{"compound": "monoclinic Ag2BiSbO4", "space_group": "#5", "system": "keeping the K2BiSbO4 lattice", "method": "r2SCAN+D3(BJ)", "hole mass (harmonic mean over directions) [m_e]": 1.433}
{"compound": "hexagonal MgSc2GeO6", "space_group": "#187", "method": "optPBE-vdW", "hole mass (harmonic mean over directions) [m_e]": 1.306}
{"compound": "trigonal BaBe2ZnB2O6F2", "space_group": "#147", "method": "HSE06", "remark": "doubtful", "hole mass (harmonic mean over directions) [m_e]": 1.951}
{"compound": "tetragonal Be2Cd3SSe4", "space_group": "#119", "system": "-1.5% (001) biaxial strain", "method": "r²SCAN", "hole mass (harmonic mean over directions) [m_e]": 0.347, "energy relative to the unstrained cell [meV/atom]": 2.695, "mean in-plane stress, positive in tension [GPa]": -1.153}
{"compound": "BaSeCl", "space_group": "C2/m", "method": "r²SCAN", "hole mass (harmonic mean over directions) [m_e]": 1.868}
{"compound": "tetragonal CO2", "space_group": "#136", "method": "LDA", "remark": "doubtful", "hole mass (harmonic mean over directions) [m_e]": 2.793}
{"compound": "Ca3AsBrCl2", "space_group": "P4/mmm", "method": "revTPSS", "hole mass (harmonic mean over directions) [m_e]": 0.414}
{"compound": "CsK2TlCl4", "space_group": "P2/m", "system": "+1% biaxial strain in the (010) plane", "method": "PBEsol", "hole mass (harmonic mean over directions) [m_e]": 1.772, "median energy of the optical transitions [eV]": 8.602, "energy relative to the unstrained cell [meV/atom]": 0.507, "mean in-plane stress, positive in tension [GPa]": 0.296}